CuVO3F (space group P-1) by r2SCAN → stiffness matrix element C24 9.0 GPa, stiffness matrix element C25 4.2 GPa, stiffness matrix element C26 -56.1 GPa, stiffness matrix element C34 45.3 GPa, stiffness matrix element C35 20.6 GPa, stiffness matrix element C36 -24.1 GPa
GeO (space group I4/m) by r²SCAN+rVV10 (remark: elastically unstable) → stiffness matrix element C11 19.9 GPa, stiffness matrix element C12 16.2 GPa, stiffness matrix element C13 3.5 GPa, stiffness matrix element C33 135 GPa, stiffness matrix element C44 -4.2 GPa, stiffness matrix element C66 17.6 GPa